amorphous SiO<sub>2</sub> surface model (OH coverage = 4.1 nm⁻²), band of the bend of OH bonded to Si (mixed with the Si-O stretch of OH bonded to Si; 2 modes per cell) at the reacting site before the step O-H* + O-HfI3* → (O)2HfI2* + HI (earlier: HfI4 binds at O-H and loses I as HI), slab model with a cell area of 1.5 nm² / r2SCAN+rVV10 (remark: one small patch, and a learned potential made the glass) / share of the named motion in the band 58 %